Ca2CrP2O9 [No. 11] by PBE+U → maximum local spin moment 2.240 μB
Fe6CoNi5 [No. 123], +3% equibiaxial strain in (001), other strain components zero by DFT-PBEsol → net magnetization 1.7 μB per atom
ordered Sn0.5Ge0.25Si0.25 [No. 25], (001) biaxial strain, ε = +2% by PET-OMat-S (machine-learned potential) → minimum optical phonon frequency ω_min at the Γ point (imaginary modes negative) 60.00 cm⁻¹
Sn [No. 194] by DFT-r2SCAN → Debye temperature Θ_D from the average sound velocity 215.6 K [measured: Sn (phase not stated): Debye temperature = 200 K (low-temperature limit)]
ordered Ga0.2Al0.8Sb [No. 160], (0001) biaxial strain, ε = -0.75% by PET-OMAD-S (machine-learned potential) → E_strained − E_unstrained 1.078 meV atom⁻¹, mean in-plane normal stress in the tension-positive convention -0.824 GPa
Pb3ZrNb2O9 [No. 123] by DFT-r2SCAN → theoretical density 8.414 g/cm^3, mean NN distance 2.203 Å, a-axis lattice constant 4.090 Å, c-axis length 12.30 Å, average nearest-neighbor distance at the 6-coordinate Nb site 2.037 Å
ordered Sn0.75Ge0.25O2 [No. 8] by SevenNet-0 (machine-learned potential) → enthalpy of formation -1.6 eV per atom
t-ZrO2, at 2 GPa by DFT-PBE → static dielectric constant ε_0 71 [measured: ZrO2 (tetragonal, P42/nmc) at ambient pressure: static permittivity = 26 (ceramic, 298 K, at 100 kHz)]